Simulation summary

compound; space group; system; theory; remark; result
beta-Si3N4; P63/m; Al on Si's site next to Si on N's site, on the N site with 3 Si neighbours at a mean 1.74 Å, net spin 1 μB at charge -1 and 0 μB at charge -2; r2SCAN; "one charge is never the lowest (negative U); the pair isn't bound at some charges; such values missed their lab check"; "emission linewidth at 0 K for electron capture by the -1 charge state 0.52 eV; emission FWHM at 0 K for hole capture in charge state -2 0.53 eV"
ordered Hf0.5Zr0.5O2; Pc; gold-for-hafnium substitution, total magnetic moment 0 μB for q = -1 and 1 μB for q = -2; DD-r²SCAN; such values missed their lab check; emission linewidth at 0 K for electron capture by the -1 charge state 0.66 eV
monoclinic HfO2; P21/c; C on O's site next to Si on Hf's site, on the O site with 4 Hf neighbours at a mean 2.20 Å, net spin 1 μB at charge -1 and 0 μB at charge -2; r2SCAN; "one charge is never the lowest (negative U); the host also self-traps holes; such values missed their lab check"; emission FWHM at 0 K for hole capture in charge state -2 0.50 eV
cubic Y2O3; -; vanadium-for-yttrium substitution, 6-fold O-coordinated Y site, mean distance 2.28 Å, total magnetic moment 1 μB for q = +1 and 2 μB for q = 0; HSE06; "the host also self-traps holes; such values missed their lab check"; emission FWHM at 0 K for hole capture in charge state 0 0.60 eV
Si; -; boron at a substitutional site paired with platinum at a substitutional site, total magnetic moment 0 μB for q = +1 and 1 μB for q = 0; HSE06; such values missed their lab check; "emission linewidth at 0 K for electron capture by the +1 charge state 0.10 eV; emission FWHM at 0 K for hole capture in charge state 0 0.09 eV"